- Sr4BiTe2Br (I4/mmm): GAM formation energy per atom -1.2 eV atom⁻¹
- ZrNi2P2 (I4/mmm): HSE06 hybrid DFT formation energy per atom -1.0 eV atom⁻¹
- MgGa2Se4 (magnesium gallium selenide) (Cmcm): HSE06 hybrid DFT (remark: doubtful: it includes the strain energy of another functional's geometry) formation energy per atom -0.7 eV atom⁻¹
- InAl2P2Sb (Imm2): rSCAN (remark: doubtful: it includes the strain energy of another functional's geometry) formation energy per atom -0.5 eV atom⁻¹
- Ag2HgSnSe4 (I-42m): r2SCAN meta-GGA formation energy per atom -0.3 eV atom⁻¹
- MgNi5 (Cmmm): DFT-LDA (remark: doubtful: it includes the strain energy of another functional's geometry) formation energy per atom 0.0 eV atom⁻¹
- LiBO2 (I-42d): r2SCAN meta-GGA formation energy per atom -2.6 eV atom⁻¹; vs lab value: LiBO2 (P21/c): formation enthalpy -1019.2 kJ/mol, or -2.6409 eV/atom (298.15 K)
- InBiSe (P21/m): r²SCAN+D3(BJ) formation energy per atom -0.4 eV atom⁻¹
- CdZnSi2Sb3P (P1): DFT (PBEsol) formation energy per atom 0.0 eV atom⁻¹
- Na2PbCdCl6 (R3): OFR2 (remark: doubtful: it includes the strain energy of another functional's geometry) formation energy per atom -1.5 eV atom⁻¹
- Bi2ScInO (P4/mmm): optB88-vdW formation energy per atom -0.8 eV atom⁻¹
- WRu3In2 (P4/mmm): DFT (PBEsol) formation energy per atom 0.0 eV atom⁻¹
- ScNi2Si2 (I4/mmm): DFT (PBEsol) formation energy per atom -0.9 eV atom⁻¹
- Ni2CuAl3 (Cmmm): MACE-MPA-0 (machine-learned potential) formation energy per atom -0.5 eV atom⁻¹
- In2HfBr6 (C2/m): r2SCAN meta-GGA formation energy per atom -1.4 eV atom⁻¹
- TaMoIr2 (Cmmm): r2SCAN meta-GGA formation energy per atom -0.5 eV atom⁻¹
- Y2Se3 (yttrium(III) selenide) (C2/m): vdW-DF-cx (remark: doubtful: it includes the strain energy of another functional's geometry) formation energy per atom -2.0 eV atom⁻¹
- Ta2ZnAl (Amm2): HSE06 hybrid DFT formation energy per atom -0.2 eV atom⁻¹
- Cu3Ni4Ge2 (P-3m1): DFT-LDA (remark: doubtful: it includes the strain energy of another functional's geometry) formation energy per atom -0.2 eV atom⁻¹
- PtIn4 (Pm-3m): rev-vdW-DF2 formation energy per atom -0.1 eV atom⁻¹
- AgCu2Pt (P-6m2): TPSS (remark: doubtful: it includes the strain energy of another functional's geometry) formation energy per atom 0.0 eV atom⁻¹
- PbHg3Te4 (P-43m): HSE06 hybrid DFT formation energy per atom -0.2 eV atom⁻¹
- CdMoN2 (P63/mmc): SevenNet-0 (machine-learned potential) formation energy per atom 0.0 eV atom⁻¹
- K3NaN4Cl2 (Cm): PET-MAD-S 1.6 (machine-learned potential) formation energy per atom -1.0 eV atom⁻¹